the reaction CH3OH* → CH2OH* + H* on Ir(111)
functional: optB88-vdW//rev-vdW-DF2
remark: the same calculation in rev-vdW-DF2 missed its lab check
activation barrier from the adsorbed reactant: 0.81 eV
energy of the transition state relative to the gas-phase reactant: 0.08 eV

Si(110), with one H on each top Si atom, etch step I(g) → I (on its neighbour Si), with the surface's Si-Si parted (the first reaction of I• near the Si-Si chain bond of (*Si)(*SiH)2SiI), 1.25 nm² cell
functional: transition-state theory on HSE06-D3(BJ)//r²SCAN+rVV10 with a CCSD(T) cluster correction
remark: this method missed its lab check on barriers; a barrierless path may exist; another bond may react more easily; semilocal DFT tends to lower or remove radicals' barriers
log10 of the rate constant of crossing the barrier in s⁻¹ (from the adsorbed state, 25 °C): 7.0
log10 of the rate constant of crossing the barrier in s⁻¹ (from the adsorbed state, 250 °C): 9.6
log10 of the rate constant of crossing the barrier in s⁻¹ (from the adsorbed state, 600 °C): 10.9

excess Cu atom in non-crystalline TaC, geometry-optimized from the largest cavities, site average
functional: RPBE on r²SCAN geometries
remark: the same calculation in r2SCAN missed its lab check; a learned potential made the glass; other atoms move most in some hops; the glass settled further at some sites; single hops understate the barrier to diffusion
barrier of the easiest single hop: 1.20 eV
solution energy at the easiest hop's saddle (against bulk Cu): 1.23 eV

Hf0.5Zr0.5O2 in the tetragonal P42/nmc phase with 12.5% aluminum and 6.25% tungsten substitution on the cation sublattice, zero stress, one Hf13Zr13Al4W2O64 special quasirandom structure (SQS)
functional: HSE
remark: not checked against measurements; the tetragonal cell is distorted, and is tetragonal only on average
mean optical permittivity: 4.45

fcc Cu(111) / 4 atomic planes of Mo2N (fcc metal with ordered N in half of its octahedral holes)(001) / fcc Cu(111) junction, bottom layer first, near-coincidence cell with 10, 3 and 10 surface unit cells, strain no more than 2%, twist angles between neighbouring crystals' close-packed directions θ_1 = 14°, θ_2 = 14°, leads mutually twinned
functional: r²SCAN
remark: an idealized interface
net Bader charge per area of the lower Cu: -1.0 e/nm²
net Bader charge per area of the Mo2N: 2.0 e/nm²
net Bader charge per area of the upper Cu: -1.0 e/nm²

non-crystalline In–Ga–Zn oxide with [In]:[Ga]:[Zn] = 3:1:1, O atom (bonded to 2 In and 2 Zn at 1.95 to 2.13 Å), pristine, quenched model 1
functional: r²SCAN
remark: such values missed their lab check; a learned potential made the glass; the sign means little, as η is near 1
quadrupole coupling C_Q of ¹⁷O: 3.03 MHz
field-gradient asymmetry η: 0.93

SnHI2 + I channel of gas-phase SnHI3 dissociation
functional: CCSD(T)//ωB97X-D3(BJ)
remark: not checked against measurements
bond dissociation energy at 0 K: 2.46 eV

gallium nitride, H–Fe defect pair (H(i)–Fe(Ga)), charge +1, C3v symmetry, local vibrational mode: the 2nd highest of 3, a bend or wag of H across its bond to N, 2-fold degenerate
functional: RPBE at r²SCAN's lattice
harmonic wavenumber: 788 cm-1